Q: What does DFT-PBE give for the (100) BaZrO<sub>3</sub> surface (I4/mcm, #140) (6.0 Å film)?
A: The surface formation energy is 0.86 J m-2.

Task: estimate the EAM (force field) result for the (11-20) surface of FeCoNi (P3m1) (5.0 Å film).
Answer: surface formation energy 2.03 J m-2

Task: estimate the DFT (r2SCAN) result for the (100) surface of CoPdNiSi6 (Imm2) (5.7 Å film).
Answer: surface formation energy 1.45 J m-2

Task: estimate the CHGNet 0.3.0 (machine-learned potential) result for the (010) surface of brookite (TiO<sub>2</sub>) (9.3 Å film).
Answer: surface formation energy 0.72 J m-2
When TiO2 (brookite, Pbca) is measured, the mean surface energy is 1 J/m² (calorimetry).

Q: What does DFT-PBEsol give for the (010) surface of Al2PAs (Cm) (9.9 Å film) (remark: doubtful: it includes the strain energy of another functional's geometry)?
A: The surface formation energy is 0.89 J m-2.

Q: What does PET-OMAD-S (machine-learned potential) give for the (11-20) ordered Cd<sub>0.5</sub>Zn<sub>0.5</sub>Te surface (P3m1, #156) (8.8 Å film)?
A: The surface formation energy is 0.22 J m-2.

Q: What does DFT-PBEsol give for the (110) surface of Au (Im-3m) (6.9 Å film)?
A: The surface formation energy is 1.04 J m-2.
Measurements on Au (Fm-3m) find a mean surface energy of 1.39 J/m² (polycrystal).

Q: What does revPBE+D3(BJ) give for the (11-20) ordered Ga<sub>0.5</sub>Al<sub>0.5</sub>P surface (P3m1, #156) (7.8 Å film) (remark: doubtful: it includes the strain energy of another functional's geometry)?
A: The surface formation energy is 1.09 J m-2.

Q: What does DFT (r2SCAN) give for the (010) VGeSn surface (Fdd2, #43) (4.5 Å film) (remark: doubtful: it includes the strain energy of another functional's geometry)?
A: The surface formation energy is 0.97 J m-2.

Task: estimate the DFT-PBE result for the (100) tetragonal HfO<sub>2</sub> surface (5.4 Å film).
Answer: surface formation energy 1.72 J m-2

Q: What does MACE-MPA-0 (machine-learned potential) give for the (110) Fe<sub>4</sub>Ni surface (I4/m, #87) (13.3 Å film)?
A: The surface formation energy is 2.70 J m-2.

Task: estimate the DFT-PBEsol result for the (001) wolframite-type MgWO<sub>4</sub> surface (P2/c, #13) (4.9 Å film).
Answer: surface formation energy 0.98 J m-2

Q: What does PET-OMAD-S+D3(BJ) (machine-learned potential) give for the (11-20) CdZn<sub>4</sub>Se<sub>3</sub>Te<sub>2</sub> surface (R3m, #160) (4.2 Å film)?
A: The surface formation energy is 0.46 J m-2.

Q: What does DFT (r2SCAN) give for the (110) surface of RhCoAl2 (P4/mmm) (8.3 Å film) (remark: doubtful: it includes the strain energy of another functional's geometry)?
A: The surface formation energy is 2.18 J m-2.

Q: What does DFT (LDA) give for the (10-10) InTe surface (P6<sub>3</sub>/mmc, #194) (7.5 Å film) (remark: doubtful: it includes the strain energy of another functional's geometry)?
A: The surface formation energy is 0.39 J m-2.

Task: estimate the DFT (r2SCAN) result for the (110) thortveitite-type Mg<sub>2</sub>As<sub>2</sub>O<sub>7</sub> surface (10.2 Å film) (remark: doubtful: the cells may differ in a second way, such as a distortion that only some of them made, so their differences needn't come from the stated change).
Answer: surface formation energy 0.60 J m-2